Simulation summary

formula, system, method, mean bond length from Nb to the ligand's sulfuryl O [Å], mean Nb–O(hydroxido) bond length [Å], average Nb–O distance to the coordinated water molecules [Å], "hydrogen-bond number NHB (donor: solute, acceptor: outer waters)", count of accepted hydrogen bonds from outer-sphere water
aqueous-phase [Nb(SO4)(OH)3(H2O)2], "octahedral, singlet, ligand bound by 1 sulfuryl O; ligand, in any protonation state: sulfate", B3LYP-D4/C-PCM with 12 explicit outer waters, 2.062, 1.874, 2.211, 5, 4